Crystal & Symmetry & Case & Theory & Result \\
\hline
Al$_{2}$Ca$_{3}$P$_{4}$ & C2/c & - & r²SCAN & hydrogenic donor binding energy 66.8 meV; effective donor Bohr radius a$_{D}$ 6.7 Å; static dielectric constant for point-charge screening 16.3 \\
ZnPt$_{7}$Sr$_{2}$P$_{3}$ & I$\bar{4}$m2 & (1 1 4) surface plane & r²SCAN & E$_{surf}$ 1.11 J/m^2 \\
Co$_{3}$Y$_{2}$Si & R$\bar{3}$m & - & PBEsol & bulk modulus K 143 GPa \\
ordered Mg$_{1.5}$Cd$_{1.5}$Ag & P$\bar{6}$2m & (11$\bar{2}$1) surface plane & RPBE & hydrogen adsorption energy calculated with the RPBE functional 0.172 eV; RPBE adsorption energy of CO -0.23 eV; RPBE adsorption energy difference ΔE_H − ΔE_CO 0.40 eV \\
sulvanite-type copper vanadium selenide & - & - & r²SCAN & density 5.33 g/cc; E$_{hull}$ (compound itself excluded from the hull) -124 meV atom⁻¹; cohesive energy per atom 3.89 eV per atom \\
ordered GeTe$_{0.75}$Se$_{0.25}$ & R3m & V$_\text{Ge}^{×}$ center, Ge-rich & r2SCAN+rVV10 & formation energy E$_{f}$ 0.00 eV \\
ordered GeSe$_{0.5}$S$_{0.5}$ & Pmc2$_{1}$ & - & r2SCAN+D4 & shear modulus of elasticity 21 GPa; Young's modulus 50 GPa \\
Ti$_{2}$B$_{3}$ & Cmcm & - & r²SCAN & density 4.56 g/cc; E$_{hull}$ (compound itself excluded from the hull) 1 meV atom⁻¹; cohesive energy per atom 6.62 eV per atom; N(E$_{F}$) 0.27 per eV per atom \\
AlPd$_{2}$Sr & Pmmn & - & r²SCAN & net spin moment 0.00 μ_B/atom \\
Y2BiO2 & I4/mmm & (103) surface & r²SCAN & E$_{surf}$ 0.84 J/m^2 \\
ordered Cd$_{0.75}$Zn$_{0.25}$Te & I$\bar{4}$2m & Ni$_\text{i}$ center & the study of a defect (r2SCAN, against HSE06's band edges) & ΔH$_{f}$ of the defect at E$_{F}$ = E$_{VBM}$ + E$_{g}$/2 in its most favorable growth limit 1.64 eV; energy to form the interstitial from its elemental reservoir at a mid-gap Fermi level 1.64 eV \\
CsSn2Br5 & I4/mcm & - & r2SCAN+rVV10 & bulk modulus K 15 GPa \\